Computed values

According to rev-vdW-DF2//r2SCAN+rVV10, the reaction O-H* + Mo(C6H6)2 → O-Mo(C6H6)(C6H6·H)* at a full inhibitor layer of bis(dimethylamino)dimethylsilane (bound by SiMe2(NMe2)2 + H* → SiC4H12N* + C2H7N; 2.1 per nm²), less one molecule per cell, on amorphous SiO₂ film surface with an areal OH density of 4.1/nm² (1.45 nm² supercell) (remark: not checked against measurements; a spectator ligand has slipped on or left its metal; a structure isn't fully relaxed; one patch of a glass that a learned potential made; the reference layer relaxed to a lower form; the slab has a lower form) has a saddle-point energy relative to the isolated reactants of 1.33 eV and an E_TS(inhibited) − E_TS(uninhibited), each at its best site of 1.32 eV.
At the r2SCAN+rVV10 level, the reaction [C4H6O]H* + RuO4 → [C4H6O]ORuO2(OH)* at a full inhibitor layer of butanal (bound by butanal → C4H7O* + ½ H2; 3.8 per nm²) on clean ruthenium (0001) surface (1.57 nm² supercell) (remark: not checked against measurements; its electronic state is in doubt) shows a saddle-point energy relative to the isolated reactants of -0.62 eV.
At the optB88-vdW//r2SCAN+rVV10 level, the reaction [C2H3O2]* + Hf(NMe2)4 → NMe2* + [C2H3O2]Hf(NMe2)3* (Hf(NMe2)4 = tetrakis(dimethylamido)hafnium) at a full inhibitor layer of acetic acid (bound by AcOH + OH* → C2H3O2* + H2O; 5.4 per nm²), less one molecule per cell, on amorphous Al2O3 with 7.2 OH per nm² (1.11 nm² cell) (remark: not checked against measurements; one patch of a glass that a learned potential made; the reference layer relaxed to a lower form; the slab has a lower form) shows a saddle-point energy relative to the isolated reactants of 0.45 eV and a surface reaction barrier starting from the adsorbed state of 1.66 eV.
At the HSE06-D3(BJ)//r2SCAN+rVV10 level, the etch step (*N)2(*NH)Si(NH2) + HF(g) + HF(g) → (*N)(*NH)SiF(NH2) + *NH + HF(g) (HF breaking the Si-N back bond (to *N), with a second HF as the proton's relay) on a-Si₃N₄ surface at coverages of 4.3 nm⁻² for NH₂ and 4.3 nm⁻² for NH (at the Si atom initially coordinated to four N atoms at 1.71, 1.71, 1.81 and 1.85 Å, breaking the 1.81 Å bond, 1.16 nm² supercell) (remark: r2SCAN+rVV10 missed its lab check on barriers; a higher saddle may lie on the way; its edge-sharing tetrahedra may be unusually reactive; one patch of a glass that a learned potential made; one site of one small amorphous model; the surface is metastable, as it has a lower form) shows a ΔE_TS vs. isolated reactants of -0.12 eV and a reverse barrier from the adsorbed products of 1.60 eV.
At the optB88-vdW//r2SCAN+rVV10 level, the reaction HfCp2Me2 → Hf(C5H5)2Me* + Me* (HfCp2Me2 = bis(cyclopentadienyl)dimethylhafnium) at a full inhibitor layer of trimethoxy(propyl)silane (bound by Si(nPr)(OMe)3 → SiC5H13O2* + CH2O* + ½ H2; 2.0 per nm²), less one molecule per cell, on clean tungsten (110) surface (1.48 nm² supercell) (remark: not checked against measurements; from a constrained structure, not a true saddle; the reference layer relaxed to a lower form; the true top may be higher) shows a saddle-point energy relative to the isolated reactants of -0.32 eV, a surface reaction barrier starting from the adsorbed state of 1.24 eV and an E_TS(inhibited) − E_TS(uninhibited), each at its best site of 1.24 eV.